{"compound": "Zr4InC2Se", "space_group": "P-6m2", "system": "neutral carbon-site vacancy (V_C), 32-atom cell, from the pure elements", "method": "r2SCAN+SOC", "E_f [eV]": 3.57}
{"compound": "Cu2O", "space_group": "P43212", "method": "MGGAC", "remark": "doubtful: the gap is so narrow that the bands may be crossed or inverted", "calculated bandgap [eV]": 0.10, "experiment": "Cu2O (phase not stated): band gap 2.0 eV (direct, p-type, approximate value)"}
{"compound": "ZnIn4Ga5", "space_group": "P1", "system": "Li substituting for Ga (site 1 of 5), 1 in 15", "method": "hybrid DFT (HSE06)", "average DOS within approximately ±0.4 eV of the Fermi level [states/eV per atom]": 0.352}
{"compound": "Sr3Sn2O7", "space_group": "Cmcm", "system": "strontium-site bismuth (Bi_Sr) (5-fold site), 1 in 6", "method": "WC", "remark": "doubtful: it includes the strain energy of another functional's geometry", "substitution energy [eV]": 5.78}
{"compound": "Cu3Au-type CrPt3", "system": "chromium-site silver (Ag_Cr), 1 in 8", "method": "DFT (r2SCAN)", "remark": "doubtful", "substitution energy [eV]": 1.30}
{"compound": "K2SiAs2", "space_group": "Ibam", "system": "silicon-site tin (Sn_Si), 1 in 10", "method": "hybrid DFT (HSE06)", "substitution energy [eV]": 0.38}
{"compound": "Ir6CoGa5", "space_group": "Immm", "system": "(001) slab, 19.1 Å film", "method": "DFT (r2SCAN)", "total magnetic moment per atom [μB per atom]": 0.24}
{"compound": "1T-PdSe2", "system": "palladium-site platinum (Pt_Pd), 1 in 9", "method": "DFT (r2SCAN)", "average DOS within approximately ±0.4 eV of the Fermi level [states/eV per atom]": 0.354}
{"compound": "ZrCo2Zn", "space_group": "P4/mmm", "system": "zinc-site cadmium (Cd_Zn), 1 in 8", "method": "HISS", "average DOS within approximately ±0.4 eV of the Fermi level [states/eV per atom]": 0.168}
{"compound": "ordered Ta0.25Nb0.75AsSe", "space_group": "C2", "method": "DFT (r2SCAN)", "atomic volume [A^3/atom]": 19.0}
{"compound": "Ca4AlGa3As4O4", "space_group": "Cm", "method": "HISS", "remark": "doubtful: it includes the strain energy of another functional's geometry", "enthalpy of mixing ΔH_mix from the P63mc end members CaAlAsO and CaGaAsO [meV atom⁻¹]": 0.827}
{"compound": "TiNb2Ru3", "space_group": "P4/mmm", "system": "(110) slab, 6.4 Å film", "method": "r2SCAN+SOC", "average DOS within approximately ±0.2 eV of the Fermi level [states/eV per atom]": 0.756}
{"compound": "HfSnGe2O8", "space_group": "C2/m", "system": "neutral O vacancy (next to 1 Ge, 1 Hf and 1 Sn), 36-atom cell", "method": "hybrid DFT (HSE06)", "average outward displacement of the defect's nearest neighbors [Å]": -0.009, "maximum host-atom displacement [Å]": 0.400}
{"compound": "Zr6N5O", "space_group": "C2/m", "method": "HISS", "atomic volume [A^3/atom]": 11.8}
{"compound": "InBi", "space_group": "P-6m2", "system": "indium-site tin (Sn_In), 1 in 18", "method": "DFT (r2SCAN)", "unit cell dimension a [Å]": 3.462, "unit cell dimension c [Å]": 5.748, "mean distance between the dopant and its 12 nearest neighbours [Å]": 3.428, "per-atom volume change ΔV/V_0 [%]": 1.152}
{"compound": "ordered Cd0.5Zn0.5Se0.5Te0.5", "space_group": "Cc", "system": "(010) slab, 12.9 Å film", "method": "DFT (r2SCAN)", "surface energy per unit area [J/m2]": 0.33}
{"compound": "WN2", "space_group": "Fd-3m", "system": "nitrogen-site sulfur (S_N), 1 in 16", "method": "hybrid DFT (HSE06)", "calculated largest gap near E_F [eV]": 1.438, "calculated E_LUMO − E_HOMO [eV]": 0.000}
{"compound": "Sc3Fe4Ge2Si2", "space_group": "Immm", "system": "neutral scandium on the germanium site (Sc_Ge), 33-atom cell", "method": "hybrid DFT (HSE06)", "remark": "not the ground state", "average DOS within approximately ±0.4 eV of the Fermi level [states/eV per atom]": 0.387, "spin polarization near the Fermi level [%]": -17.14, "total spin magnetic moment of the cell [μ_B]": 27.87, "highest spin moment of any atom [μ_B]": 2.913}
{"compound": "BaCoRhGe2", "space_group": "I-4m2", "system": "(100) surface, 4.1 Å film", "method": "DFT (r2SCAN)", "⟨d_NN⟩ [Å]": 2.501, "geometric slab thickness excluding atomic radii [Å]": 3.114, "shortest interatomic distance [Å]": 2.251}
{"compound": "Pd6Zn2B", "system": "(111) slab, about 9 Å thick (on the ordered crystal's own axes), with Rh for the outermost Pd", "method": "DFT (r2SCAN)", "vacuum work function [eV]": 4.80}
{"compound": "SrScP", "system": "(100) slab, about 10 Å thick (on the ordered crystal's own axes), with Y for the outermost Sc", "method": "DFT (r2SCAN)", "calculated bandgap [eV]": 0.00}
{"compound": "BaMgS2", "space_group": "Pmmn", "system": "(001) slab, 9.4 Å film", "method": "HISS", "calculated smallest direct gap [eV]": 3.630}
{"compound": "Sc2TiMnSi2", "space_group": "P-4m2", "system": "neutral H interstitial, 24-atom cell", "method": "DFT (r2SCAN)", "remark": "doubtful", "average DOS within approximately ±0.4 eV of the Fermi level [states/eV per atom]": 0.565, "spin polarization near the Fermi level [%]": -21.98, "total spin magnetic moment of the cell [μ_B]": 4.707, "highest spin moment of any atom [μ_B]": 3.172}
{"compound": "Na4LiI5", "space_group": "R-3m", "system": "neutral I vacancy (site 2 of 3), 30-atom cell", "method": "hybrid DFT (HSE06)", "calculated largest gap near E_F [eV]": 2.984, "calculated E_LUMO − E_HOMO [eV]": 0.453, "total spin magnetic moment of the cell [μ_B]": 1, "highest spin moment of any atom [μ_B]": 0.032}